DFT results

Mg4SiGe (R-3m), -0.8% biaxial strain in the (0001) plane by PET-MAD-S 1.6 (machine-learned potential) → energy difference ΔE with respect to the unstrained lattice 1.179 meV per atom, average in-plane stress (tensile positive) -1.125 GPa
Ag5PS4Cl2 (Amm2), +1.12% shear strain between [001] and [100] by PET-MAD-S 1.6 (machine-learned potential) → energy difference ΔE with respect to the unstrained lattice 0.115 meV per atom, shear stress component 0.136 GPa
Ga$_6$PdLa (P4/mmm, no. 123), -3.6% (110) biaxial strain, out-of-plane dimension fixed by PET-OMAD-S (machine-learned potential) → energy difference ΔE with respect to the unstrained lattice 28.48 meV per atom, average in-plane stress (tensile positive) -7.476 GPa
MnCo (P4/mmm), -1% biaxial strain in the (110) plane by MEAM (force field) → energy difference ΔE with respect to the unstrained lattice 1.377 meV per atom, average in-plane stress (tensile positive) -1.966 GPa
AlIn$_6$As$_7$ (I$\bar{4}$m2, no. 119), -4.5% [110] uniaxial strain, lateral dimensions fixed by SevenNet-0 (machine-learned potential) → energy difference ΔE with respect to the unstrained lattice 12.17 meV per atom, applied uniaxial stress (σ > 0 for tension) -3.011 GPa
D022 TiAl3 (I4/mmm), -2.4% uniaxial strain along [110] by PET-OMat-S (machine-learned potential) → energy difference ΔE with respect to the unstrained lattice 7.224 meV per atom, applied uniaxial stress (σ > 0 for tension) -6.406 GPa
ZrW$_3$S$_4$Se$_4$ (P$\bar{6}$m2, no. 187), (0001) in-plane biaxial strain of -2.4% by GFN1-xTB (tight binding) (remark: doubtful: it relaxed to a cell whose proportions differ from the given one's by over 8%) → energy difference ΔE with respect to the unstrained lattice 14.46 meV per atom, average in-plane stress (tensile positive) -4.816 GPa
cubic CsPbF3 (Pm-3m), +1.5% biaxial strain in the (001) plane by PBE+D3(BJ) → energy difference ΔE with respect to the unstrained lattice 2.241 meV per atom, average in-plane stress (tensile positive) 1.320 GPa
orthorhombic Ta$_3$N$_5$, (001) in-plane biaxial strain of -1.6% by PET-OMat-S (machine-learned potential) → energy difference ΔE with respect to the unstrained lattice 9.918 meV per atom, average in-plane stress (tensile positive) -7.772 GPa
PbZrBa$_2$O$_6$ (Fm$\bar{3}$m, no. 225), -3% (001) biaxial strain, out-of-plane dimension fixed by PBEsol → energy difference ΔE with respect to the unstrained lattice 32.98 meV per atom, average in-plane stress (tensile positive) -12.58 GPa
AlAgCoTi (P4mm, no. 99), -3.6% (001) biaxial strain, out-of-plane dimension fixed by MACE-MPA-0 (machine-learned potential) → energy difference ΔE with respect to the unstrained lattice 35.41 meV per atom, average in-plane stress (tensile positive) -11.96 GPa
Zn$_2$Hg$_2$CdTe$_5$ (Imm2, no. 44), under uniaxial strain of +2.25% in the [100] direction by r2SCAN → energy difference ΔE with respect to the unstrained lattice 2.390 meV per atom, applied uniaxial stress (σ > 0 for tension) 1.035 GPa
Nb$_2$CN (P4/mmm, no. 123), shear strain of +2.25% between the [110] and [001] directions by SevenNet-l3i5 (machine-learned potential) → energy difference ΔE with respect to the unstrained lattice 1.315 meV per atom, shear stress component 1.680 GPa
MgCa$_3$F$_8$ (Cmmm, no. 65), (010) in-plane biaxial strain of -2% by PBEsol → energy difference ΔE with respect to the unstrained lattice 6.791 meV per atom, average in-plane stress (tensile positive) -4.407 GPa
AlInMgO$_4$ (R3m, no. 160), under uniaxial strain of +1% in the [1$\bar{1}$00] direction by PBEsol → energy difference ΔE with respect to the unstrained lattice 0.594 meV per atom, applied uniaxial stress (σ > 0 for tension) 1.701 GPa
bridgmanite (MgSiO$_3$), under uniaxial strain of +0.75% in the [100] direction by PET-MAD-S 1.6 (machine-learned potential) → energy difference ΔE with respect to the unstrained lattice 0.678 meV per atom, applied uniaxial stress (σ > 0 for tension) 3.525 GPa